Calculated properties

## 4H-silicon carbide, B substitutional on C neighboring a Ge substitutional on Si, 4H polytype, charge 0, spin 1/2, on the hexagonal site of Si and the quasi-cubic site of C, about C1 symmetry, nucleus: C with 4 Si at 1.89 Å, 6.2 Å from the atom with the most spin
r2SCAN on HSE06 geometries results
remark: in a test radical the isotropic part was over 25% off the all-electron value
A_iso(¹³C): 11.4 MHz
¹³C anisotropic hyperfine parameter b (A∥ = a + 2b): 7.06 MHz

## diamond (carbon), substitutional Hg dopant, charge 0, spin 1, about C2v symmetry, nucleus: C with 4 C at 1.49 to 1.57 Å, 1.49 Å from the atom with the most spin, mean of 4 alike
DD-PBE0 on HSE06 geometries results
A_iso(¹³C): -9.01 MHz
¹³C anisotropic hyperfine parameter b (A∥ = a + 2b): 0.69 MHz
Voronoi spin population of the atom: 0.002 electrons